crystal	symmetry	system	functional	remark	result
KGeO6I	P312	-	HSE06	-	theoretical smallest direct gap 4.900 eV
YPtPdIn	P6_3mc	neutral native Pd interstitial, supercell size: 32 atoms, reference: pure elements	r²SCAN	-	defect formation energy -0.1 eV
CuP2O4H4	P2_1/c	neutral missing O atom (site 2 of 2), cell size N_atoms = 44	HISS	-	theoretical gap between filled and empty levels 3.935 eV; net spin moment of the cell 4 μB; largest spin moment on one atom 0.821 μB
V3Ru2Ga2	R-3m	(10-11) surface plane, 3.6 Å thick film	GGA-PBEsol	-	surface energy 2.8 J/m²
KLaSiS4	P2_1	-	AM05	-	theoretical widest gap near the Fermi level 2.688 eV; theoretical gap between filled and empty levels 2.688 eV
NbWS3Se	P1	-	r2SCAN+D3(BJ)	-	theoretical band gap 0.0 eV
CaYNi2As2	P6_3/mmc	Ni-site Mn, substitution level 1/12	r²SCAN	-	substitution energy 0.8 eV
Ti2CrRh	P4/mmm	(110) surface, 8.5 Å film	LDA	-	density of states within about 0.2 eV of the Fermi level 1.099 states/eV per atom; spin polarisation near the Fermi level -14.37 %; largest spin moment on one atom 1.274 μB
Ca2CoNiN2	Pmmm	neutral N vacancy (next to 2 Ni), 24-atom cell	r²SCAN	doubtful: the cells may be in different spin or electronic states, so their differences needn't come from the stated change	density of states within about 0.4 eV of the Fermi level 0.496 states/eV per atom
Ba2CaO3	Immm	-	r²SCAN	-	lattice constant a 3.691 Å; lattice constant b 5.318 Å; lattice constant c 11.44 Å; density 5.365 g/cm³; mean distance to the nearest neighbour 2.553 Å; mean distance from Ca to its 6 nearest neighbours 2.532 Å
FeCo2Pt	P4/mmm	neutral Co-on-Fe antisite, 32-atom cell	BEEF-vdW	-	density of states within about 0.4 eV of the Fermi level 0.999 states/eV per atom; spin polarisation near the Fermi level -60.42 %; net spin moment of the cell 51.95 μB; largest spin moment on one atom 2.856 μB
In2ZrSe3	P21/m	Sb substituting for Se (3-fold site), 1 in 12	r2SCAN+rVV10	-	substitution energy 1.9 eV
Zr2Ta2WC5	C2/m	-	r²SCAN	-	lattice constant a 5.549 Å; lattice constant b 3.204 Å; lattice constant c 13.19 Å
Ba3SrCa4Sn4	Pm	-	HSE06	-	theoretical band gap 0.6 eV
Ir2AuZn3	C2/m	In substituting for Zn (8-fold site), 1 in 12	optPBE-vdW	doubtful: it includes the strain energy of another functional's geometry	substitution energy 0.7 eV
TaW5Mo6	Immm	neutral W antisite on the Mo site (next to 2 Ta and 6 W), cell size N_atoms = 24	r²SCAN	-	mean outward shift of the defect site's first shell of neighbours 0.003 Å; largest shift of a host atom 0.008 Å
Ta2Mo	I4/mmm	neutral interstitial H atom, Ta-rich limit, 27-atom supercell	BLYP	doubtful: it includes the strain energy of another functional's geometry	defect formation energy 0.1 eV
Ga5Al2As2Sb5	P1	Sb-site Ge (site 1 of 5), substitution level 1/10	PBEsol+D3(BJ)	-	theoretical gap between filled and empty levels 0.000 eV
GeSi6C	R3m	(11-20) surface plane, 3.7 Å thick film	HSE06	-	electron affinity 4.3 eV
LaNi4Zn2	I4/mmm	(100) surface plane, 9.3 Å thick film	HSE06	doubtful: it includes the strain energy of another functional's geometry	surface energy 1.4 J/m²
MgZr2Pt	P4mm	(110) surface plane, 9.4 Å thick film	HSE06	-	work function 3.8 eV
L10 VRh	-	Rh-site Co, substitution level 1/16	GGA-PBEsol	-	density of states within about 0.4 eV of the Fermi level 1.082 states/eV per atom
PtNi2Si4	R-3m	-	r²SCAN	-	energy of formation -0.5 eV per atom
Ir2InGa	P4/mmm	-	r²SCAN	-	lattice constant a 2.986 Å; lattice constant c 6.866 Å; density 15.43 g/cm³; mean distance to the nearest neighbour 2.665 Å; shortest distance between two atoms 2.605 Å